DFT results

r2SCAN with spin–orbit coupling predicts that p-type conduction in tetragonal K3(SeO4)F [I4/mcm] has a max. power factor/τ (T = 300 K) of 22 ×10¹⁰ W/(m K² s), a max. power factor/τ (T = 600 K) of 26 ×10¹⁰ W/(m K² s) and a max. power factor/τ (T = 900 K) of 24 ×10¹⁰ W/(m K² s).

r2SCAN with spin–orbit coupling gives electron transport in monoclinic Y(SeO3)F [P21/m] a max. power factor/τ (T = 300 K) of 7.0 ×10¹⁰ W/(m K² s), a max. power factor/τ (T = 600 K) of 18 ×10¹⁰ W/(m K² s) and a max. power factor/τ (T = 900 K) of 29 ×10¹⁰ W/(m K² s).